Simulation summary

DFT-r2SCAN gives MgHf3N4 (Pm-3m) a lowest principal plasma energy of 6.70 eV, a principal plasma energy ratio ħω_p,mid/ħω_p,max of 1, a solar absorptance of a flat surface of 31 %, a luminous transmittance in daylight (10 nm film) of 69 %, a plasmonic figure of merit −ε′/ε″ at 633 nm of 0.92 and an optical reflectance for 633 nm light of 52 %.
DFT-r2SCAN gives D022 HfAl3 (wavelength: 633, thickness: 10) a lowest principal plasma energy of 4.74 eV, a principal plasma energy ratio ħω_p,mid/ħω_p,max of 1, an optical reflectance for 633 nm light of 48 %, a plasmonic figure of merit −ε′/ε″ at 633 nm of 0.00, a color coordinate L* of 78 and an a* of -3.